H at an interstitial site in amorphous In-Zn oxide (In:Zn = 5:1 at. ratio), mean over samples, EF = Ec, versus ½H2 by HSE06 (relaxed in HSE06) (remark: a learned potential made the glass; the activation energy is too high, to judge by measurements; some of HISS's saddles weren't converged) → sum of the lowest formation energy and the long-range migration barrier, charge +1 -0.35 eV
H at an interstitial site in amorphous In-Ge oxide (In:Ge = 5:1 at. ratio), N = 155 atoms, sample 6, EF − E_CBM = 0, with respect to ½H2 by DD-PBE0 (remark: a learned potential made the glass; the activation energy is too high, to judge by measurements on In-Ga-Zn oxides) → sum of the lowest formation energy and the long-range migration barrier, charge +1 0.13 eV
a-In-Ga-Zn-O (In:Ga:Zn = 2:2:1) containing an H_i defect, mean over samples, EF = Ec, versus ½H2 by HSE06 (remark: a learned potential made the glass; the activation energy is too high, to judge by measurements) → sum of the lowest formation energy and the long-range migration barrier, charge +1 0.21 eV
a-In-Ga-Zn-O (In:Ga:Zn = 2:1:1) containing an H_i defect, N = 171 atoms, sample 7, EF − E_CBM = 0, with respect to ½H2 by HSE06 (remark: a learned potential made the glass; the activation energy is too high, to judge by measurements) → sum of the lowest formation energy and the long-range migration barrier, charge +1 -0.02 eV
interstitial H in amorphous In-Ga-Zn oxide (In:Ga:Zn = 1:3:6), 154-atom sample no. 1, Fermi level at the conduction band minimum, against ½H2 by DD-PBE0 (remark: a learned potential made the glass; the activation energy is too high, to judge by measurements) → sum of the lowest formation energy and the long-range migration barrier, charge +1 0.81 eV
a-In-Ga-Zn-O (In:Ga:Zn = 5:1:6) containing an H_i defect, N = 162 atoms, sample 3, EF − E_CBM = 0, with respect to ½H2 by DD-PBE0 (remark: a learned potential made the glass; the activation energy is too high, to judge by measurements) → sum of the lowest formation energy and the long-range migration barrier, charge +1 0.15 eV
H at an interstitial site in amorphous In-Ga oxide (In:Ga = 1:5 at. ratio), N = 180 atoms, sample 2, EF − E_CBM = 0, with respect to ½H2 by HISS (remark: a learned potential made the glass; the activation energy is too high, to judge by measurements) → sum of the lowest formation energy and the long-range migration barrier, charge +1 1.14 eV
a-In-Ga-Zn-O (In:Ga:Zn = 4:2:3) containing an H_i defect, mean over samples, EF = Ec, versus ½H2 by r²SCAN (remark: a learned potential made the glass; the activation energy is too high, to judge by measurements) → sum of the lowest formation energy and the long-range migration barrier, charge +1 -0.04 eV